First-principles data

Calculations on a free-standing (010) film of 6 cation layers cut from antipolar orthorhombic (Pbca) Hf0.5Zr0.5O2 (indexed on a 10.0 × 5.2 × 5.1 Å cell, Hf and Zr in alternate planes, with 2 × (O replaced by NH) on each face per 51 Å² cell) with r²SCAN+rVV10 (remark: not checked against measurements; sensitive to the arrangement of H) yield a separation of cation layers 1 and 2 (layer 1 at the face with the higher vacuum level) of 2.457 Å, a separation of cation layers 2 and 3 (layer 1 at the face with the higher vacuum level) of 2.633 Å, a separation of cation layers 3 and 4 (layer 1 at the face with the higher vacuum level) of 2.623 Å, a separation of cation layers 4 and 5 (layer 1 at the face with the higher vacuum level) of 2.635 Å and a separation of cation layers 5 and 6 (layer 1 at the face with the higher vacuum level) of 2.449 Å.